DFT results

Within DFT-PBEsol, YSO (Cm) is found to have a lowest Γ-point phonon frequency excluding acoustic modes (imaginary reported as negative) of 91.41 cm⁻¹, an orientationally averaged electronic relative permittivity ε_r,∞ of 5.815 and a static refractive index n(0) averaged over directions of 2.411.

PdZrSi3 (P2/m, monoclinic) was studied in DFT-PBEsol, where its lowest Γ-point phonon frequency excluding acoustic modes (imaginary reported as negative) equals 83.79 cm⁻¹.